First-principles data

ScAl5N6 in P31m by DFT (LDA) (remark: doubtful: the cell and its end members may not have kept one structure) → energy of mixing ΔE_mix (reference states: AlN and ScN, both in space group P63mc) 61.81 meV atom⁻¹
Sc5AlN6 in P31m by DFT-PBEsol (remark: doubtful: the cell and its end members may not have kept one structure) → energy of mixing ΔE_mix (reference states: AlN and ScN, both in space group P63mc) 62.83 meV atom⁻¹